DFT results

A gain peak (mostly the symmetric Si-H stretch of SiH3 bonded to Si) in the infrared difference spectrum (after less before, reacting groups only, field normal to the surface, 20 cm-1 line width) of the step SiH4(g) → SiH3* + H* (at an adatom and the nearest rest atom (bare Si and bare Si)) on clean Si(111)-2×2 with adatoms (1.5 nm² cell) was studied in r2SCAN+rVV10 (remark: the product may have lower forms), where its harmonic vibrational wavenumber ν̃ equals 2190 cm-1.
Within PBEsol at r2SCAN's lattice, C$_{O}$–K$_{i}$ in alpha-quartz SiO$_2$ (P3$_2$21, trigonal) (charge +1, C1 symmetry, local vibrational mode: the only one, an asymmetric Si-C-Si stretch, in a phonon gap) (remark: its lab check passed, but had no case like this) is found to have an ω$_{harm}$ of 1009 cm-1.
Within rev-vdW-DF2, the band of the O-H stretch of OH bonded to Hf (one mode per cell) at the reacting site before the step OH* + aniline → NHPh* + H2O on hydroxylated monoclinic HfO$_2$(-111) with terminal and bridging OH densities of 2.3 and 2.3 nm⁻² respectively (1.3 nm² cell) (remark: such values missed their lab check in r2SCAN+rVV10) is found to have a harmonic vibrational wavenumber ν̃ of 3684 cm-1.
N$_{i}$–N$_{i}$ in 4H-SiC (4H polytype, charge 0, C1 symmetry, local vibrational mode: the 3rd highest of 5 found about its light atoms) was studied in r²SCAN, where its ω$_{harm}$ equals 1084 cm-1, its vibrational frequency in the harmonic approximation with both defect N atoms labeled as ¹⁵N rather than ¹⁴N equals 1068 cm-1 and its ω$_{harm}$ (one ¹²C → ¹³C, 1.43 Å from defect N) equals 1066 cm-1.
The band of the rock of NH2 bonded to Si (the lower in wavenumber of 2 such; 2 modes per cell) at the reacting site after the step N-H* + MoCl5 → N-MoCl4* + HCl on β-Si$_3$N$_4$(0001) with 6.0 NH$_2$/nm² and 6.0 NH/nm² (1.5 nm² cell) was studied in GGA-PBEsol (remark: such values missed their lab check in r2SCAN+rVV10; the product may have lower forms; less sure, as it couples to atoms that were held), where its intensity-weighted band centre (harmonic) equals 773 cm-1.
Ca$_{Ga}$–H$_{i}$ in Ga1 N1 (charge 0, Cs symmetry, local vibrational mode: the 3rd highest of 4, a bend or wag of H across its bond to N) was studied in r²SCAN, where its ω$_{harm}$ equals 1034 cm-1.
Within rev-vdW-DF2, the band of the O-H stretch of weakly hydrogen-bonded OH bonded to two Al (mixed with the O-H stretch of OH bonded to two Al; one mode per cell) at the reacting site after the step O-H* + SiH2Cl2 → O-SiH2Cl* + HCl on hydroxylated α-Al$_2$O$_3$(0001) with a bridging OH density of 15.3 nm⁻² (1.4 nm² cell) (remark: such values missed their lab check in r2SCAN+rVV10; the product may have lower forms) is found to have a harmonic vibrational wavenumber ν̃ of 3660 cm-1.
Within ωB97X-D3(BJ), gaseous CBr2⁻ (doublet, anion of: dibromomethylene) is found to have a mode 1 harmonic frequency (3 modes sorted low to high) of 154 cm-1, a mode 2 harmonic frequency (3 modes sorted low to high) of 449 cm-1 and a mode 3 harmonic frequency (3 modes sorted low to high) of 496 cm-1.
Within GGA-PBEsol, the band of the rock of NH2 bonded to Al (mixed with the Al-N stretch of NH2 bonded to Al; 4 modes per cell) at the reacting site before the step N-H* + Hf(NMe2)4 → N-Hf(NMe2)3* + HNMe2 on AlN(10-10) with NH$_2$ and H coadsorbed one per site on all first-layer Al and N atoms respectively (0.9 nm² cell) (remark: less sure, as it couples to atoms that were held) is found to have an intensity-weighted band centre (harmonic) of 729 cm-1.
The band of the antisymmetric deformation of CH3 bonded to N (mixed with the antisymmetric deformation of CH3 bonded to C; scissor of CH2 bonded to C and N; the higher in wavenumber of 2 such; 4 modes per cell) at the reacting site after the step Ge-H* + Hf(NEtMe)4 → Ge-Hf(NEtMe)3* + HNEtMe on Ge(100)-(2×1), with one H on each dimer atom (1.3 nm² cell) was studied in rev-vdW-DF2 (remark: the product may have lower forms), where its intensity-weighted band centre (harmonic) equals 1458 cm-1.
Within r²SCAN, S$_{As}$–Si$_{As}$ in As1 Ga1 (charge 0, Cs symmetry, local vibrational mode: the highest of 3) is found to have an ω$_{harm}$ of 400 cm-1, a harmonic frequency calculated in the 64-atom host supercell with one k-point of 393 cm-1 and an ω$_{harm}$ (defect ²⁸Si → ³⁰Si) of 389 cm-1.